First-principles data

At the HSE06 level, trigonal Sr$_{2}$In$_{6}$Ge in P$\bar{3}$m1 shows an elastic stiffness coefficient c$_{33}$ of 60.01 GPa, an elastic stiffness coefficient c$_{44}$ of 18.62 GPa, a polycrystalline Poisson's ratio ν (Hill average) of 0.306, a polycrystalline longitudinal elastic wave velocity v$_{l}$ of 3.212 km s⁻¹, a polycrystalline transverse sound velocity of 1.697 km s⁻¹ and a Debye temperature from elastic constants of 186.2 K.
At the optB88-vdW level, C28H20N2O2S2 in P21/c shows a computed lowest direct band-gap energy E$_{dir}$ of 1.325 eV.